First-principles data

In7PAs4Sb2 (P1), neutral P-on-As antisite (site 4 of 4), 28-atom cell by DFT (r2SCAN) -> average nearest-neighbor outward relaxation at the defect site -0.062 Å, maximum change in position of a host atom 0.073 Å
α-lithium nitridovanadate, neutral lithium vacancy defect (next to 4 Li, 4 N and 2 V), calculated in a cell of 48 atoms by DFT (r2SCAN) -> average nearest-neighbor outward relaxation at the defect site -0.050 Å, maximum change in position of a host atom 0.200 Å
ScZrRu2 (Fm-3m), neutral Ru vacancy, 32-atom cell by DFT (r2SCAN) -> average nearest-neighbor outward relaxation at the defect site -0.016 Å, maximum change in position of a host atom 0.026 Å
In8As3Sb5 (R3m), neutral Sb vacancy (site 4 of 5), 48-atom cell by DFT (r2SCAN) -> average nearest-neighbor outward relaxation at the defect site -0.385 Å, maximum change in position of a host atom 0.605 Å
ordered ZrBr2.5Cl0.5 (No. 38), neutral chlorine vacancy defect, calculated in a cell of 32 atoms by r²SCAN+D3(BJ) -> average nearest-neighbor outward relaxation at the defect site 0.215 Å, maximum change in position of a host atom 0.217 Å
TaNb3AsP3 (No. 8), neutral antisite arsenic on the phosphorus sublattice (site 6 of 6), calculated in a cell of 32 atoms by DFT (r2SCAN) -> average nearest-neighbor outward relaxation at the defect site 0.045 Å, maximum change in position of a host atom 0.049 Å
In6Ga (C2/m), neutral Ga vacancy, 28-atom cell by DFT (PBEsol) -> average nearest-neighbor outward relaxation at the defect site -0.056 Å, maximum change in position of a host atom 0.093 Å
ScRhCoIn (No. 216), neutral scandium vacancy defect, calculated in a cell of 32 atoms by DFT (r2SCAN) -> average nearest-neighbor outward relaxation at the defect site -0.022 Å, maximum change in position of a host atom 0.049 Å
zinc metatitanate (No. 2), neutral oxygen vacancy defect (4-fold site), calculated in a cell of 30 atoms by hybrid DFT (HSE06) -> average nearest-neighbor outward relaxation at the defect site -0.139 Å, maximum change in position of a host atom 0.695 Å
Ti5Ru6Zn (Immm), neutral Zn-on-Ti antisite (site 1 of 3), 24-atom cell by DFT (r2SCAN) -> average nearest-neighbor outward relaxation at the defect site 0.013 Å, maximum change in position of a host atom 0.055 Å
ordered HfSe1.5Te0.5 (No. 156), neutral selenium vacancy defect (site 4 of 6), calculated in a cell of 36 atoms by r²SCAN+D3(BJ) -> average nearest-neighbor outward relaxation at the defect site 0.300 Å, maximum change in position of a host atom 0.309 Å
Y8Sb3PTe4 (No. 166), neutral yttrium vacancy defect (next to 3 Sb and 3 Te), calculated in a cell of 32 atoms by DFT (r2SCAN) -> average nearest-neighbor outward relaxation at the defect site -0.061 Å, maximum change in position of a host atom 0.083 Å
Mo2VReTe8 (No. 44), neutral tellurium vacancy defect (site 3 of 4), calculated in a cell of 24 atoms by r²SCAN+rVV10 -> average nearest-neighbor outward relaxation at the defect site -0.076 Å, maximum change in position of a host atom 0.095 Å
Mg2Au4AgZn (No. 123), neutral antisite silver on the gold sublattice, calculated in a cell of 32 atoms by DFT (r2SCAN) -> average nearest-neighbor outward relaxation at the defect site 0.004 Å, maximum change in position of a host atom 0.060 Å
Ca2Pd3AgAs4 (No. 115), neutral antisite arsenic on the calcium sublattice, calculated in a cell of 40 atoms by DFT (r2SCAN) -> average nearest-neighbor outward relaxation at the defect site -0.004 Å, maximum change in position of a host atom 0.158 Å
SnGe5Si8 (No. 8), neutral silicon vacancy defect (site 7 of 8), calculated in a cell of 28 atoms by DFT (r2SCAN) -> average nearest-neighbor outward relaxation at the defect site -0.569 Å, maximum change in position of a host atom 2.296 Å
Ag5Pb2O6 (No. 162), neutral silver vacancy defect (6-fold site), calculated in a cell of 26 atoms by DFT (r2SCAN) -> average nearest-neighbor outward relaxation at the defect site 0.089 Å, maximum change in position of a host atom 0.089 Å
In3GaAl2As6 (No. 8), neutral arsenic vacancy defect (next to 2 Ga and 2 In), calculated in a cell of 36 atoms by DFT (r2SCAN) -> average nearest-neighbor outward relaxation at the defect site -0.166 Å, maximum change in position of a host atom 0.784 Å
Ti2CoAl (No. 139), neutral aluminum vacancy defect, calculated in a cell of 32 atoms by DFT (r2SCAN) (remark: doubtful) -> average nearest-neighbor outward relaxation at the defect site -0.007 Å, maximum change in position of a host atom 0.102 Å
BaPbHf2O6 (Amm2), neutral Pb vacancy, 40-atom cell by DFT (r2SCAN) (remark: doubtful: a label or description may not fit the structure that was computed) -> average nearest-neighbor outward relaxation at the defect site 0.224 Å
Sn2SiGe3 (No. 1), neutral tin vacancy defect (next to 3 Ge and 1 Sn), calculated in a cell of 24 atoms by DFT (r2SCAN) -> average nearest-neighbor outward relaxation at the defect site -0.239 Å, maximum change in position of a host atom 0.565 Å
MgNiSi3 (I4mm), neutral Si vacancy (5-fold site), 25-atom cell by DFT (r2SCAN) -> average nearest-neighbor outward relaxation at the defect site -0.041 Å, maximum change in position of a host atom 0.228 Å
Ga3AlP2As2 (Fmm2), neutral As-on-P antisite, 32-atom cell by DFT (r2SCAN) -> average nearest-neighbor outward relaxation at the defect site 0.059 Å, maximum change in position of a host atom 0.063 Å
Ba2TiSnO6 (No. 225), neutral antisite titanium on the tin sublattice, calculated in a cell of 40 atoms by DFT (r2SCAN) -> average nearest-neighbor outward relaxation at the defect site -0.057 Å, maximum change in position of a host atom 0.134 Å
SrAuZnSi2 (No. 119), neutral gold vacancy defect, calculated in a cell of 25 atoms by DFT (r2SCAN) -> average nearest-neighbor outward relaxation at the defect site 0.050 Å, maximum change in position of a host atom 0.110 Å
AgAlGeS4 (No. 82), neutral germanium vacancy defect, calculated in a cell of 35 atoms by DFT (r2SCAN) -> average nearest-neighbor outward relaxation at the defect site -0.549 Å, maximum change in position of a host atom 0.952 Å
NbPd12Sn3 (No. 123), neutral palladium vacancy defect (site 4 of 5), calculated in a cell of 32 atoms by DFT (r2SCAN) -> average nearest-neighbor outward relaxation at the defect site -0.044 Å, maximum change in position of a host atom 0.116 Å
SrInB2O6 (R-3), neutral Sr vacancy, 40-atom cell by DFT (r2SCAN) -> average nearest-neighbor outward relaxation at the defect site 0.072 Å, maximum change in position of a host atom 0.074 Å
LiNbIrAl (F-43m), neutral Li vacancy, 32-atom cell by DFT (r2SCAN) -> average nearest-neighbor outward relaxation at the defect site -0.057 Å, maximum change in position of a host atom 0.070 Å
AgAu3Sn (No. 15), neutral silver vacancy defect, calculated in a cell of 30 atoms by DFT (PBEsol) -> average nearest-neighbor outward relaxation at the defect site -0.048 Å, maximum change in position of a host atom 0.141 Å
La6OsI10 (P-1), neutral Os-on-I antisite (site 4 of 5), 34-atom cell by hybrid DFT (HSE06) -> average nearest-neighbor outward relaxation at the defect site 0.119 Å, maximum change in position of a host atom 0.619 Å
Sc3CoIn2 (No. 123), neutral indium vacancy defect, calculated in a cell of 24 atoms by DFT (r2SCAN) -> average nearest-neighbor outward relaxation at the defect site -0.058 Å, maximum change in position of a host atom 0.156 Å